r2SCAN run on FeCoRhZn (space group F-43m) finished: magnetization = 1.13 T, degree of spin polarisation at the Fermi energy = -62 %
r2SCAN+U run on Ca2CrHfO6 (space group P2_1/c, monoclinic) finished: magnetization = 0.20 T
r2SCAN run on RhPd5 (space group Cmmm) finished: magnetization = 0.45 T, degree of spin polarisation at the Fermi energy = -63 %
r2SCAN+rVV10 run on Tl2PaBr4F2 (space group C2/m, monoclinic) finished: magnetization = 0.045 T
r2SCAN+rVV10 run on Rb3Ce2PaTe6 (space group C2/m, monoclinic) finished: magnetization = 0.099 T, degree of spin polarisation at the Fermi energy = 100 %
r2SCAN run on Heusler Ni2MnSi finished: magnetization = 1.10 T, degree of spin polarisation at the Fermi energy = -23 %
r2SCAN+U run on Eu4NiRe2O12 (space group R3m) finished: magnetization = 1.48 T, degree of spin polarisation at the Fermi energy = 100 %
r2SCAN+U run on BiCrBO5 (space group C2/c) finished: magnetization = 0.28 T, degree of spin polarisation at the Fermi energy = 100 %
r2SCAN run on Cr3Sn2Se6 (space group C2/m, monoclinic) finished: magnetization = 0.46 T, degree of spin polarisation at the Fermi energy = 94 %
r2SCAN run on HfTi4S8 (space group R-3m, rhombohedral) finished: magnetization = 0.042 T, degree of spin polarisation at the Fermi energy = 29 %
r2SCAN run on Cu3InCr8S16 (space group R3m, rhombohedral) finished: magnetization = 0.52 T, degree of spin polarisation at the Fermi energy = 93 %
r2SCAN run on BiCd2ZrO6 (space group R3) finished: magnetization = 0.074 T, degree of spin polarisation at the Fermi energy = 15 %
r2SCAN run on La3Co7B2 (space group C2/m, monoclinic) finished: magnetization = 0.24 T, degree of spin polarisation at the Fermi energy = -26 %
r2SCAN run on YbFe4Al8 (space group I4/mmm) finished: magnetization = 0.46 T, degree of spin polarisation at the Fermi energy = -46 %
r2SCAN run on Cr2CoNi6 (space group Fmmm, orthorhombic) finished: magnetization = 0.51 T, degree of spin polarisation at the Fermi energy = -25 %
r2SCAN run on Sc3MnNi8 (space group R3m, rhombohedral) finished: magnetization = 0.40 T, degree of spin polarisation at the Fermi energy = -46 %
r2SCAN run on LaYFe10 (space group Pmmm, orthorhombic) finished: magnetization = 1.55 T, degree of spin polarisation at the Fermi energy = -62 %
r2SCAN+rVV10 run on Hf3VSe8 (space group R-3m, rhombohedral) finished: magnetization = 0.044 T, degree of spin polarisation at the Fermi energy = 62 %
r2SCAN run on Fe4Ni3 (space group P-1, triclinic) finished: magnetization = 1.97 T, degree of spin polarisation at the Fermi energy = -60 %
r2SCAN+U run on Cs2Cu3CoF12 (space group C2/m, monoclinic) finished: magnetization = 0.086 T, degree of spin polarisation at the Fermi energy = 100 %
r2SCAN run on FeCo7Ni2 (space group P-1, triclinic) finished: magnetization = 1.83 T, degree of spin polarisation at the Fermi energy = -70 %
r2SCAN run on BaMg2IrIn (space group P4/mmm, tetragonal) finished: magnetization = 0.019 T, degree of spin polarisation at the Fermi energy = 32 %
r2SCAN run on Cu3MnS4 (space group I-42m, tetragonal) finished: magnetization = 0.16 T, degree of spin polarisation at the Fermi energy = 96 %
r2SCAN+U run on Li3V2(PO4)3 (space group P21/c) finished: magnetization = 0.21 T